First-principles data

Formula, Symmetry, System, Method, Remark, "Apparent c-axis diffusion activation energy at 300 °C, Ti antisite–vacancy complex mechanism, formation plus migration [eV]"
TiSi (titanium monosilicide), "Pnma, No. 62", 0.2 at.% excess Ti, r²SCAN + dilute-defect thermodynamics, this method missed its lab check on diffusion in compounds; a lower path may exist; uses lower magnetic states in which it wasn't relaxed, 3.09